NbWRe2P4 (Pmm2, no. 25), 1/1 SL
functional: revPBE
theoretical bandgap: 0.00 eV

ordered Sn0.25Ge0.75Te (Cm, no. 8)
functional: GGA-PBEsol
theoretical bandgap: 0.29 eV

Mg2CdP2 (P-4m2, no. 115)
functional: GGA-PBEsol
theoretical bandgap: 0.00 eV

Cd2ZnHgS2Se2 (Pm, no. 6), 2/2 SL
functional: GGA-PBEsol
remark: doubtful: the gap is so narrow that the bands may be crossed or inverted
theoretical bandgap: 0.06 eV

B2CTe, sheet, 180°-twisted bilayer, B-on-B stacking
functional: DFT-LDA
theoretical bandgap: 0.00 eV

In2AlGaP2As2 (Pm, no. 6), 1/1 SL
functional: HSE03
theoretical bandgap: 0.97 eV

Sb2Se2Te, sheet, bilayer, parallel stacking, Se over Te
functional: PBE+D3
theoretical bandgap: 0.38 eV

Na2Zn3Te4 (P-43m, no. 215)
functional: HSE06@PBE
theoretical bandgap: 1.91 eV